Computed values

compound  space group  system  method  remark  result
Ba₂SrTi₃O₉  P4mm, tetragonal  -2.4% biaxial strain in the (001) plane  revPBE  -  hole mass (harmonic mean over directions) 1.553 m_e; energy relative to the unstrained cell 9.886 meV/atom; mean in-plane stress, positive in tension -4.315 GPa
In₄Ga₄SSe₇  Pm, monoclinic  -2.4% uniaxial strain along [010]  PBE+D3(BJ)  -  hole mass (harmonic mean over directions) 0.195 m_e; energy relative to the unstrained cell 3.501 meV/atom; uniaxial stress, positive in tension -1.737 GPa
SrAl₂SnO₆  R32, rhombohedral  -  revPBE  doubtful  hole mass (harmonic mean over directions) 2.202 m_e
RbBe2BO3F2  R32  -  r2SCAN+D3(BJ)  doubtful  hole mass (harmonic mean over directions) 2.543 m_e